Computed values

formula, space group, functional, volume [Å³ per atom]
rhombohedral La2Rh3Ni, "R-3m, No. 166", PBEsol, 17